{"compound": "monoclinic Al3As6Ga4Sb", "space_group": "Cm, no. 8", "system": "As_Al[0] (site 1 of 3), pure-element reservoirs, 56-atom supercell", "method": "LDA", "remark": "doubtful: it includes the strain energy of another functional's geometry", "E_f [eV]": 1.97}
{"compound": "(110) cubic CoRhTiZn surface", "space_group": "F-43m, no. 216", "system": "t_film = 4.2 Å", "method": "HSE", "theoretical energy gap [eV]": 0.00}
{"compound": "monoclinic As2In4NSb", "space_group": "Cm, no. 8", "method": "PET-OMAD-S (machine-learned potential)", "mean atomic volume [Å3/atom]": 26.2}
{"compound": "Ni5Cu7", "space_group": "P3m1", "system": "Mn substituting for Cu (site 6 of 7), 4.76% Mn", "method": "r2SCAN+rVV10", "electronic DOS in a window of about ±0.4 eV centered on the Fermi energy [states/eV per atom]": 0.722, "DOS spin polarization near E_F [%]": -54.10, "total spin moment per cell [μ_B]": 13.28, "largest local magnetic moment (spin contribution) [μ_B]": 3.862}
{"compound": "rhombohedral C5Ge3PbSn", "space_group": "R3m, no. 160", "method": "HSE", "electronic DOS in a window of about ±0.4 eV centered on the Fermi energy [states/eV per atom]": 0.187}
{"compound": "Sc2Ti6AsP3", "space_group": "Amm2", "method": "GGA-PBEsol", "mean atomic volume [Å3/atom]": 15.4}
{"compound": "(100) orthorhombic Al2Ni3 surface", "space_group": "Fdd2, no. 43", "system": "t_film = 4.2 Å", "method": "SOGGA", "remark": "doubtful: it includes the strain energy of another functional's geometry", "surface energy σ [J m⁻²]": 2.26}
{"compound": "(100) tetragonal GaPdRh surface", "space_group": "I4mm, no. 107", "system": "t_film = 11.6 Å", "method": "GGA-PBEsol", "WF [eV]": 4.45}